Computed values

[HSE06] c-BN, nearest-neighbor Vac_N–H_i pair, charge +1, spin 1/2, about C3v symmetry, nucleus: B with 3 N at 1.49 to 1.51 Å, 1.98 Å from the atom with the most spin, mean of 3 alike (remark: in a test radical the isotropic part was over 25% off the all-electron value): principal ¹¹B hyperfine coupling constant of smallest magnitude = 31.5 MHz, intermediate-magnitude principal value of the ¹¹B hyperfine tensor = 32.1 MHz, boron-11 HFC principal value (largest in magnitude) = 68.0 MHz, core contribution to A_iso(¹¹B) = -15.7 MHz
[HSE06] alpha-GaN, nearest-neighbor B_Ga–Cd_Ga pair, charge 0, spin 1/2, about C1 symmetry, nucleus: B with 4 N at 1.61 to 1.67 Å, part of the defect, 1.61 Å from the atom with the most spin (remark: in a test radical the isotropic part was over 25% off the all-electron value): principal ¹¹B hyperfine coupling constant of smallest magnitude = -15.9 MHz, intermediate-magnitude principal value of the ¹¹B hyperfine tensor = -21.3 MHz, boron-11 HFC principal value (largest in magnitude) = -22.7 MHz, core contribution to A_iso(¹¹B) = 1.76 MHz